First-principles data

Formula  Symmetry  Case  Theory  Result
GaAl4As5  Imm2  +0.5% uniaxial strain along [001]  DFT-LDA  longest distance from Al to its first shell of neighbours 2.446 Å; mean transverse strain -0.166 %
LaLuTa2S8  Cm  -  DFT (PBE)  energy of formation -1.3 eV/atom